Computed values

formula & functional & remark & activation barrier from the separately adsorbed reactants [eV] \\
\hline
elementary step H₂O(ads) + Cl(ads) → HCl(ads) + OH(ads) on tetragonal MoSi₂(112) with Si termination & rev-vdW-DF2 & this method missed its lab check; a lower minimum lies just before the saddle; the top lies below the separated reactants or products & 0.27 \\